DFT results

hydroxylated monoclinic HfO₂(1̄11) surface (2.3 terminal OH/nm², 2.3 bridging OH/nm²), surface Hf atom (bonded to 6 O, and to N of the adsorbate; 1.5 Å below the adsorbate-free surface's top heavy atom) beside the adsorbed product of the step O-Ta(NtBu)(NEt2)2* + H2O → O-Ta(NtBu)(NEt2)(OH)* + HNEt2 (earlier: Ta(NtBu)(NEt2)3 binds at O-H and loses NEt2 as HNEt2), coverage 0.76 per nm²
functional: PBEsol ΔSCF on r2SCAN+rVV10 geometries
remark: its lab check passed, but had no case like this; the product may have lower forms; less sure for a transition metal in a compound
core-level Hf 4f7/2 binding-energy shift (relative to the substrate's own line): -0.10 eV

bare anatase TiO2(101), Hf atom (bonded to 4 I, and to 2 O of the surface) of intact adsorbed HfI4, coverage 0.86 per nm²
functional: r2SCAN ΔSCF on r2SCAN+rVV10 geometries
remark: not checked against measurements; less sure for a transition metal in a compound
core-level Hf 4f7/2 binding-energy shift (relative to Hf bonded to 4 I in gaseous HfI4): -1.27 eV
initial-state part of the Hf 4f7/2 shift (relative to Hf bonded to 4 I in gaseous HfI4): -0.22 eV
final-state (screening) part of the Hf 4f7/2 shift (relative to Hf bonded to 4 I in gaseous HfI4): -1.05 eV

amorphous InGaZnO₄ with 6.9 OH groups/nm², Hf atom (in C12H33HfN4; bonded to 4 N, and to 2 O of the surface) of reacted Hf(NEtMe)4 (turned into C12H33HfN4 (with H from the slab, on Ga and O)), coverage 0.43 per nm²
functional: r2SCAN ΔSCF on r2SCAN+rVV10 geometries
remark: not checked against measurements; one small patch, and a learned potential made the glass; the surface is metastable, as it has a lower form; other products may be lower; less sure for a transition metal in a compound
core-level Hf 4f7/2 binding-energy shift (relative to Hf bonded to 4 N in gaseous Hf(NEtMe)4): 0.17 eV
initial-state part of the Hf 4f7/2 shift (relative to Hf bonded to 4 N in gaseous Hf(NEtMe)4): 0.94 eV
final-state (screening) part of the Hf 4f7/2 shift (relative to Hf bonded to 4 N in gaseous Hf(NEtMe)4): -0.77 eV

0.25 ML O(hcp)/Ru(0001)-(2×2), Hf atom (in C13H17HfO; bonded to O and 10 C, and to O of the surface) of reacted Hf(MeCp)2Me(OMe) (split into C13H17HfO (on O) and CH3 (on Ru)), coverage 0.57 per nm²
functional: RPBE ΔSCF on r2SCAN+rVV10 geometries
remark: not checked against measurements; other products may be lower; less sure for a transition metal in a compound
core-level Hf 4f7/2 binding-energy shift (relative to Hf bonded to O and 11 C in gaseous Hf(MeCp)2Me(OMe), after adding the adsorbate-free surface's work function): 0.36 eV

buckled-dimer Si₀.₅Ge₀.₅(100)p(2×2) surface without adsorbates, Hf atom (bonded to 4 Cl, and to 2 Ge of the surface) of intact adsorbed HfCl4, coverage 0.82 per nm²
functional: HSE06 ΔSCF on r2SCAN+rVV10 geometries
remark: not checked against measurements; one random arrangement of the alloy; less sure, as electrons probably drifted into a level that the hole pulls down; less sure for a transition metal in a compound
core-level Hf 4f7/2 binding-energy shift (relative to Hf bonded to 4 Cl in gaseous HfCl4): -2.16 eV

0.5 ML O(3-fold hollow)/Mo(110)-(2×1), Hf atom (bonded to 10 C and 2 Cl, and to O of the surface) of intact adsorbed HfCp2Cl2, coverage 0.89 per nm²
functional: PBEsol ΔSCF on r2SCAN+rVV10 geometries
remark: not checked against measurements; less sure for a transition metal in a compound
core-level Hf 4f7/2 binding-energy shift (relative to Hf bonded to 2 Cl and 10 C in gaseous HfCp2Cl2, after adding the adsorbate-free surface's work function): -0.27 eV